According to DFT-HSE06, the (110) surface of ScPdAuZn (space group F-43m, cubic) (6.8 Å film) (remark: doubtful: it includes the strain energy of another functional's geometry) has a surface energy of 1.17 J/m2.
At the EAM (force field) level, the (100) surface of Ta3W2Mo3 (space group Immm, orthorhombic) (8.0 Å film) shows a surface energy of 2.62 J/m2.
At the DFT-PBEsol level, the (100) surface of LaNb2Al4 (space group I4/mmm, tetragonal) (14.0 Å film) shows a surface energy of 1.68 J/m2.
According to BEEF-vdW, the (100) surface of SrAgIn2Sn (space group I4mm, tetragonal) (9.2 Å film) (remark: doubtful: it includes the strain energy of another functional's geometry) has a surface energy of 0.51 J/m2.
According to HSEsol, the (110) surface of RhNi3Al4 (space group P4/mmm, tetragonal) (6.1 Å film) (remark: doubtful: it includes the strain energy of another functional's geometry) has a surface energy of 2.01 J/m2.
At the DFT-r2SCAN level, the (001) surface of CaNiSi2 (space group Cmcm, orthorhombic) (3.9 Å film) shows a surface energy of 1.31 J/m2.
At the SevenNet-0 (machine-learned potential) level, the (100) surface of SrIn2I4 (space group C2/m, monoclinic) (12.2 Å film) shows a surface energy of 0.03 J/m2.
According to DFT-PBEsol, the (010) surface of Y2PdAuAl4 (space group Amm2, orthorhombic) (10.9 Å film) has a surface energy of 1.58 J/m2.
At the PET-OMat-S (machine-learned potential) level, the (110) surface of Nb2VW (space group Fm-3m, cubic) (4.5 Å film) shows a surface energy of 2.28 J/m2.
According to DFT-r2SCAN, the (11-20) surface of HfTiNi2Si2 (space group R3m, rhombohedral) (4.0 Å film) has a surface energy of 2.37 J/m2.
At the DFT-r2SCAN level, the (110) surface of Fe2Ir5Ni2 (space group C2/m) (10.6 Å film) (remark: not the ground state) shows a surface energy of 2.87 J/m2.
At the r2SCAN+D3(BJ)-ATM+SOC level, the (110) surface of CaYIr (space group F-43m, cubic) (7.1 Å film) (remark: doubtful: it includes the strain energy of another functional's geometry) shows a surface energy of 1.14 J/m2.
At the r2SCAN+rVV10 level, the (100) surface of CoGe (cobalt monogermanide) (space group Pnma, orthorhombic) (13.4 Å film) (remark: doubtful: the reference from which the result counts may be unsound) shows a surface energy of 2.10 J/m2.
At the vdW-DF2 level, the (001) surface of Na2Li2HfO4 (space group C2/m, monoclinic) (12.2 Å film) (remark: doubtful: it includes the strain energy of another functional's geometry) shows a surface energy of 0.56 J/m2.
According to DFT-PBEsol, the (11-20) surface of RuCoNi2 (space group R-3m, rhombohedral) (7.6 Å film) has a surface energy of 2.73 J/m2.
At the DFT-HSE06 level, the (001) surface of SrOsO3 (space group C2/m, monoclinic) (12.3 Å film) (remark: doubtful: it includes the strain energy of another functional's geometry) shows a surface energy of 0.68 J/m2.
At the DFT-HSE06 level, the (010) surface of Ru2AgCu3 (space group Amm2) (6.3 Å film) (remark: doubtful: it includes the strain energy of another functional's geometry) shows a surface energy of 1.45 J/m2.
According to DFT-r2SCAN, the (11-20) surface of Ca2LaN2 (space group R-3m, rhombohedral) (3.7 Å film) has a surface energy of 0.62 J/m2.
According to r2SCAN+SOC, the (001) surface of Rb2TcBr2I4 (space group C2/m, monoclinic) (12.6 Å film) (remark: doubtful: it includes the strain energy of another functional's geometry) has a surface energy of 0.08 J/m2.
According to r2SCAN+D4, the (100) surface of Na4OI2 (space group I4/mmm, tetragonal) (6.9 Å film) has a surface energy of 0.35 J/m2.
According to vdW-DF-cx, the (100) surface of SrRuGe3 (space group I4mm, tetragonal) (6.6 Å film) (remark: doubtful: it includes the strain energy of another functional's geometry) has a surface energy of 1.13 J/m2.
According to PET-MAD-S 1.6 (machine-learned potential), the (010) surface of Cd5Se3Te2 (space group R3m, rhombohedral) (4.4 Å film) has a surface energy of 0.26 J/m2.
At the DFT-r2SCAN level, the (10-10) surface of Mg5In (space group R32, rhombohedral) (4.7 Å film) shows a surface energy of 0.79 J/m2.
At the HISS level, the (001) surface of ZrPdSb (space group Pnma) (7.9 Å film) (remark: doubtful: it includes the strain energy of another functional's geometry) shows a surface energy of 1.74 J/m2.
At the r2SCAN+SOC level, the (10-10) surface of Y3Pt2AuZn3 (space group P-62m, hexagonal) (6.3 Å film) (remark: doubtful: it includes the strain energy of another functional's geometry) shows a surface energy of 1.54 J/m2.
At the PET-OMat-S (machine-learned potential) level, the (10-10) surface of UPdSn (space group P63/mmc) (4.3 Å film) shows a surface energy of 1.04 J/m2.
According to TPSS, the (100) surface of Pb4CdS3Se2 (space group I4mm, tetragonal) (4.2 Å film) (remark: doubtful: it includes the strain energy of another functional's geometry) has a surface energy of 0.19 J/m2.
According to DFT-r2SCAN, the (101) surface of BaBe2N2 (space group I4/mcm, tetragonal) (7.0 Å film) has a surface energy of 1.06 J/m2.
According to DFT-r2SCAN, the (100) surface of SrLaNiO4 (space group I4mm, tetragonal) (9.5 Å film) has a surface energy of 1.30 J/m2.
According to SevenNet-l3i5 (machine-learned potential), the (100) surface of NaZnAsO4 (sodium zinc arsenate) (space group I-4, tetragonal) (10.2 Å film) has a surface energy of 0.54 J/m2.
According to DFT-PBEsol, the (110) surface of Rh3CoGa4 (space group P4/mmm) (4.2 Å film) has a surface energy of 1.74 J/m2.
At the DFT (LDA) level, the (001) surface of Ca2Pd6Ga (space group C2/m, monoclinic) (5.9 Å film) (remark: doubtful: it includes the strain energy of another functional's geometry) shows a surface energy of 1.26 J/m2.